DFT results

RuAl (100)/Mg2SiO4 (100) was studied in r2SCAN+rVV10, where its minimum distance across the interface d_min equals 2.17 Å and its interface dipole Δ equals 1.84 eV. Ti2AlN (0001)/La2TiO5 (001) was studied in r2SCAN+rVV10, where its minimum distance across the interface d_min equals 2.02 Å and its interface dipole Δ equals 3.00 eV. LaMg3 (111)/Lu2SiO5 (11-1) was studied in r2SCAN+rVV10, where its minimum distance across the interface d_min equals 2.30 Å and its interface dipole Δ equals 0.71 eV. I4/mmm NbPd3(001) on Cmcm AgCuS(010) was studied in r2SCAN+rVV10, where its minimum distance across the interface d_min equals 2.38 Å and its interface dipole Δ equals 0.15 eV. Within r2SCAN+rVV10, Im-3m Fe(110) on Pnma MoO3(100) is found to have a minimum distance across the interface d_min of 1.94 Å and an interface dipole Δ of -1.41 eV. tetragonal YSi2 (001)/Sb2Se3 (100) was studied in r2SCAN+rVV10, where its minimum distance across the interface d_min equals 2.32 Å and its interface dipole Δ equals -0.34 eV. FeNi3 (111)/SnSb2Te4 (0001) was studied in r2SCAN+rVV10, where its minimum distance across the interface d_min equals 2.56 Å and its interface dipole Δ equals 0.76 eV. Within r2SCAN+rVV10, Co2Si (001)/PbBrF (001) is found to have a minimum distance across the interface d_min of 2.39 Å and an interface dipole Δ of -0.30 eV. WSi2 (001)/ferroelectric orthorhombic HfO2 (100) was studied in r2SCAN+rVV10, where its minimum distance across the interface d_min equals 1.72 Å and its interface dipole Δ equals 0.49 eV. Within r2SCAN+rVV10, CoSi (111)/BaPdS2 (110) is found to have a minimum distance across the interface d_min of 2.17 Å and an interface dipole Δ of 1.94 eV. Fd-3m ZrMo2(110) on Fm-3m CsH(110) was studied in r2SCAN+rVV10, where its minimum distance across the interface d_min equals 2.00 Å and its interface dipole Δ equals 3.11 eV. Cu3Al (100)/trigonal SiO2 (01-11) was studied in r2SCAN+rVV10, where its minimum distance across the interface d_min equals 1.82 Å and its interface dipole Δ equals 0.17 eV. P-6m2 WN(10-10) on Pbca PdSe2(001) was studied in r2SCAN+rVV10, where its minimum distance across the interface d_min equals 2.67 Å and its interface dipole Δ equals 0.51 eV. Within r2SCAN+rVV10, P-6m2 MoP(10-10) on I4/mmm Ba2HfS4(001) is found to have a minimum distance across the interface d_min of 2.14 Å and an interface dipole Δ of 2.49 eV. ZrNi3 (10-10)/MgSiAs2 (110) was studied in r2SCAN+rVV10, where its minimum distance across the interface d_min equals 2.22 Å and its interface dipole Δ equals 0.41 eV. Within r2SCAN+rVV10, PdAs2 (110)/AgAlS2 (101) is found to have a minimum distance across the interface d_min of 2.47 Å and an interface dipole Δ of -0.28 eV. Within r2SCAN+rVV10, AuSn4 (001)/InGaP2 (100) [zincblende (110)] is found to have a minimum distance across the interface d_min of 2.56 Å and an interface dipole Δ of -0.47 eV. Cmcm YGe(001) on P21/m ZrS3(001) was studied in r2SCAN+rVV10, where its minimum distance across the interface d_min equals 2.27 Å and its interface dipole Δ equals -1.49 eV. Within r2SCAN+rVV10, Co2Si (101)/MgMoO4 (110) is found to have a minimum distance across the interface d_min of 1.79 Å and an interface dipole Δ of 0.71 eV. Within r2SCAN+rVV10, ZrMo2 (100)/BaSe (100) is found to have a minimum distance across the interface d_min of 2.61 Å and an interface dipole Δ of 1.32 eV. Within r2SCAN+rVV10, Ag (111)/Ba2TiO4 (10-1) is found to have a minimum distance across the interface d_min of 2.22 Å and an interface dipole Δ of 1.74 eV. Within r2SCAN+rVV10, P63/mmc Ti3Al(0001) on Pnma LaYO3(110) is found to have a minimum distance across the interface d_min of 2.01 Å and an interface dipole Δ of 3.40 eV. ScAl3 (111)/MgAl2Se4 (0001) was studied in r2SCAN+rVV10, where its minimum distance across the interface d_min equals 3.36 Å and its interface dipole Δ equals 0.40 eV. Ru7B3 (11-20)/Te3SeO8 (001) was studied in r2SCAN+rVV10, where its minimum distance across the interface d_min equals 1.33 Å and its interface dipole Δ equals 0.07 eV. Within r2SCAN+rVV10, PtSi (100)/hexagonal GaN (10-10) is found to have a minimum distance across the interface d_min of 1.74 Å and an interface dipole Δ of 0.45 eV. LaRu2 (110)/AlP (110) was studied in r2SCAN+rVV10, where its minimum distance across the interface d_min equals 2.21 Å and its interface dipole Δ equals -1.47 eV. Within r2SCAN+rVV10, Ru (0001)/InSe (0001) (P-6m2) is found to have a minimum distance across the interface d_min of 2.49 Å and an interface dipole Δ of 0.61 eV. Ta5N6 (10-10)/Cu2ZnGeS4 (001) was studied in r2SCAN+rVV10, where its minimum distance across the interface d_min equals 2.03 Å and its interface dipole Δ equals -0.47 eV. Within r2SCAN+rVV10, P-6m2 WC(10-10) on F-43m HoNiSb(100) is found to have a minimum distance across the interface d_min of 1.95 Å and an interface dipole Δ of 1.73 eV. R-3m NaRhO2(10-11) on Cc Ga2S3(010) was studied in r2SCAN+rVV10, where its minimum distance across the interface d_min equals 1.91 Å. Fm-3m LaSb(100) on P41212 TeO2(101) was studied in r2SCAN+rVV10, where its minimum distance across the interface d_min equals 2.42 Å and its interface dipole Δ equals -0.09 eV. AuSn4 (010)/tetragonal BaTiO3 (100) was studied in r2SCAN+rVV10, where its minimum distance across the interface d_min equals 2.10 Å and its interface dipole Δ equals -0.13 eV.